Within SevenNet-l3i5 (machine-learned potential), a substitutional selenium impurity at the titanium site (Se_Ti) in antiferrodistortive strontium titanium oxide (1 of 8 replaced) is found to have a substitution energy of 8.9 eV.
Within PET-OMat-S (machine-learned potential), a substitutional tellurium impurity at the phosphorus site (Te_P) in BaIr8P4 (No. 2) (1 of 8 replaced) is found to have a substitution energy of 2.2 eV.
Ge substituting for P in LaPS (Pnma) (1 in 8) was studied in PET-OMat-S (machine-learned potential), where its substitution energy equals 0.8 eV.
A substitutional zirconium impurity at the calcium site (Zr_Ca) in CaGe2Rh2 (No. 139) (1 of 5 replaced) was studied in vdW-DF2, where its substitution energy equals 1.7 eV.
A substitutional tellurium impurity at the iodine site (Te_I) in AuIN2Sr4 (No. 166) (1 of 4 replaced) was studied in AM05 (remark: doubtful: it includes the strain energy of another functional's geometry), where its substitution energy equals 1.5 eV.
Within AM05, a substitutional lead impurity at the barium site (Pb_Ba) in barium cyanamide (BaCN2) (No. 167) (1 of 12 replaced) (remark: doubtful: it includes the strain energy of another functional's geometry) is found to have a substitution energy of 3.7 eV.
Within PBEsol, a substitutional selenium impurity at the phosphorus site (Se_P) (site 1 of 3) in AsIn6N2P3 (No. 156) (1 of 9 replaced) is found to have a substitution energy of -0.6 eV.
Within HSE06, a substitutional hafnium impurity at the zirconium site (Hf_Zr) (site 1 of 2) in N2Zr3 (No. 12) (1 of 21 replaced) is found to have a substitution energy of 0.2 eV.
As substituting for Ge in Ni5Al2Ge (C2/m) (1 in 4) was studied in optB86b-vdW (remark: doubtful: it includes the strain energy of another functional's geometry), where its substitution energy equals 0.5 eV.
A substitutional palladium impurity at the nickel site (Pd_Ni) in Ge4NiPt3Ti4 (No. 160) (1 of 4 replaced) was studied in optB88-vdW (remark: doubtful: it includes the strain energy of another functional's geometry), where its substitution energy equals 0.0 eV.
A substitutional tellurium impurity at the sulfur site (Te_S) (site 1 of 2) in CdCu2S3SeSi (No. 8) (1 of 12 replaced) was studied in r²SCAN, where its substitution energy equals 1.2 eV.
Within r2SCAN+SOC, a substitutional scandium impurity at the zirconium site (Sc_Zr) (8-fold site) in NiSb3Zr5 (No. 193) (1 of 20 replaced) (remark: doubtful: it includes the strain energy of another functional's geometry) is found to have a substitution energy of -0.1 eV.
A substitutional yttrium impurity at the niobium site (Y_Nb) in WC-type niobium mononitride (1 of 18 replaced) was studied in r²SCAN, where its substitution energy equals 1.4 eV.
Within MS-B86bl, a substitutional bismuth impurity at the hafnium site (Bi_Hf) (next to 3 N) in CHf3N3Zr3 (No. 8) (1 of 9 replaced) (remark: doubtful: it includes the strain energy of another functional's geometry) is found to have a substitution energy of 2.1 eV.
A substitutional bismuth impurity at the arsenic site (Bi_As) (8-fold site) in niobium diarsenide (NbAs2) (No. 12) (1 of 24 replaced) was studied in PBEsol, where its substitution energy equals 1.5 eV.
A substitutional lead impurity at the lithium site (Pb_Li) in Al2CuLiSe4 (No. 82) (1 of 8 replaced) was studied in r²SCAN (remark: doubtful), where its substitution energy equals 4.4 eV.
Within r²SCAN, a substitutional lead impurity at the arsenic site (Pb_As) (5-fold site) in As5La (No. 11) (1 of 30 replaced) is found to have a substitution energy of 0.6 eV.
A substitutional strontium impurity at the barium site (Sr_Ba) (next to 3 O) in Ba6IrO2 (No. 12) (1 of 18 replaced) was studied in PBEsol, where its substitution energy equals 0.0 eV.
Se substituting for N in 3R β-CuCNS (R3m) (1 in 13) was studied in MACE-MPA-0 (machine-learned potential), where its substitution energy equals 2.1 eV.
Within AM05, La substituting for Ba (14-fold site) in Ba5Ag3 (P63/mcm) (1 in 20) (remark: doubtful: it includes the strain energy of another functional's geometry) is found to have a substitution energy of 0.2 eV.
A substitutional calcium impurity at the lanthanum site (Ca_La) in FeLa2LiO6 (No. 148) (1 of 8 replaced) was studied in r2SCAN+rVV10 (remark: not the ground state), where its substitution energy equals 4.1 eV.
A substitutional zinc impurity at the gold site (Zn_Au) in AuPt3 (No. 65) (1 of 8 replaced) was studied in r²SCAN, where its substitution energy equals -1.8 eV.
Within HSE06, a substitutional hafnium impurity at the titanium site (Hf_Ti) in CuMoTiZr (No. 216) (1 of 8 replaced) (remark: doubtful: it includes the strain energy of another functional's geometry) is found to have a substitution energy of 0.0 eV.
Within LDA, Fe substituting for V (site 3 of 5) in V11Ru (C2/m) (1 in 22) (remark: doubtful: it includes the strain energy of another functional's geometry) is found to have a substitution energy of -0.8 eV.